Calculated properties

Q: What does r2SCAN give for TiVRe10N6 (P3m1) (species: N2, start: crystal)?
A: The first-stage gravimetric N2 release capacity is 0.40 %.